DFT results

Cs2ClBr in P4/mmm, -3% biaxial strain in the (001) plane
functional: GGA-PBEsol
remark: without LO-TO splitting
maximum zone-center phonon frequency (no LO-TO splitting): 107 cm-1